Computed values

formula	space group	case	expt.	method	remark	result
PbSn5Te6	C2/m	-	-	LDA	doubtful: it includes the strain energy of another functional's geometry	formation energy per atom -0.26 eV atom⁻¹
Pt2Al	Fm-3m, cubic	-	-	r2SCAN-L	-	mean density of states in a window of roughly ±0.2 eV centred on EF 0.312 states/eV per atom; Fermi velocity averaged over the Fermi surface 9.598 10⁵ m/s
KLiZnTe2	I-4m2, tetragonal	-	-	PBEsol	-	bulk modulus K 24 GPa
CoAlRuCu	I4/mmm, tetragonal	-	-	HSE06	-	mean atomic volume 12.8 A^3/atom
Ga2S3	R-3c, rhombohedral	-	Ga2S3 (α): optical gap = 3.42 eV (77 K)	AM05	-	calculated Eg 0.50 eV
Rb2Pd3Se4	Fmmm, orthorhombic	lattice fixed to that of Cs2Pd3Se4	-	SevenNet-l3i5 (machine-learned potential)	-	lowest zone-centre optic mode frequency (negative when imaginary) 33.99 cm-1
Co3Ag2Ru3	P3m1, trigonal	-	-	r2SCAN	not the ground state	lowest zone-centre optic mode frequency (negative when imaginary) 37.24 cm-1
Y6Zn2AlIn3	I4mm, tetragonal	-	-	LDA	-	mean density of states in a window of roughly ±0.4 eV centred on EF 0.642 states/eV per atom